Calculated properties

HSE06 on r2SCAN+rVV10 geometries predicts that zinc blende AlN with Be on 25% of the cation sites and Ge on 25% of the cation sites (stress-free, one quasi-random Al24Be12Ge12N48 cell) (remark: not checked against measurements) has an energy relative to the wurtzite phase of 19.2 meV per formula unit.